DFT results

At the r2SCAN level, neutral v_Mg in rhombohedral ordered Mg0.5Cd0.5O (R-3m, No. 166) (Mg-rich conditions) shows a defect formation energy of 8.45 eV.
According to r2SCAN, a (20-1) slab of monoclinic La4Pd10In21 (C2/m, No. 12) (In termination above In and La) has a tensile surface stress averaged over directions of 0.8 N/m.
According to r2SCAN, the (11-20) surface of Mo3Se4 (R-3) (ending in Se over Se) has a tensile surface stress averaged over directions of 0.1 N/m.
According to r2SCAN, the (0001) surface of Hf (P63/mmc) (ending in Hf over Hf) has a mean surface energy of 1.85 J/m² and a mean tensile surface stress averaged over directions of 1.6 N/m.
According to r2SCAN, a random substitutional alloy of Fe0.492Pt0.508 (Fm-3m, No. 225) has an energy of formation of -0.23 eV per atom.
According to r2SCAN, orthorhombic BiZn2O2(PO4) (Pnma, No. 62) has an energy of formation of -1.90 eV per atom.
According to r2SCAN, the (01-1) surface of AlVO4 (P-1) (ending in O over 2 O) has an outer atoms move out from slab middle (O) of -0.01 Å.
At the r2SCAN level, a (101) slab of tetragonal SrCuTeF (P4/nmm, No. 129) (Sr termination above CuF, from the bulk band edges) shows an electron affinity of 0.81 eV.
At the r2SCAN+rVV10 level, monoclinic BiCdI (P21/m, No. 11) shows an exfoliation energy of 17.9 meV/Å², an exfoliation energy of 125 meV/atom, a layer ionisation energy of 5.15 eV and a layer electron affinity of 3.13 eV.
At the r2SCAN level, a (01-12) slab of rhombohedral Zr2VFe3 (R-3m, No. 166) (half a plane of VFe termination above Zr) shows a tensile surface stress averaged over directions of 1.9 N/m.
According to HSE06, Pm_Cd in trigonal ordered Cd0.2Zn0.8S (P3m1, No. 156) (Wyck. 1a, frac. coords. 0 0 0) (remark: 4f levels left out) has a transition level above valence band (+1/0) of 2.52 eV and a transition level below conduction band (+1/0) of 0.05 eV.
At the r2SCAN level, neutral v_Lu in tetragonal Lu2Si2O7 (P43212, No. 96) (Lu-rich conditions) shows a defect formation energy of 15.06 eV.
According to r2SCAN+rVV10, a (100) slab of monoclinic Sb2AsSe2 (C2/m, No. 12) (Se termination above Sb and As) has an outer atoms move out from slab middle (Se) of 0.03 Å.
At the r2SCAN level, the (10-10) surface of BaH2 (P63/mmc) (ending in half a plane of H over BaH, from the bulk band edges) shows an ionization potential of 4.06 eV.
According to r2SCAN+rVV10 with HSE06 band edges, F_Te in orthorhombic La2MgZnTe5 (Cmc21, No. 36) (4a site at x = 0, y = 0.29, z = 0.02, growth conditions giving the lowest defect formation energy) (remark: further charges may be stable) has a formation energy with Fermi level in mid gap of 1.16 eV.
According to r2SCAN, a (101) slab of tetragonal Sr4In2N (I41/amd, No. 141) (Sr termination above SrN, Sr and In) has a tensile surface stress averaged over directions of 0.7 N/m.